First-principles data

* cyclo-CH₂CH₂CH₂CH₂CH₂CH₂CHCH adsorbed on Rh(111): rev-vdW-DF2 nearest surface Rh distance from adsorbate C 2.17 Å, length of the longest C-C bond within the adsorbed species 1.54 Å